Calculated properties

Calculations on orthorhombic CaHfO3 (space group No. 62) (start: HSE06) with G₀W₀@HSE06 (with r2SCAN's spin-orbit coupling added) yield a lowest direct HSE06+G0W0 bandgap with SOC of 7.23 eV and a minimum direct gap minus fundamental gap (G0W0 on HSE06, with spin-orbit coupling) of 0.00 eV.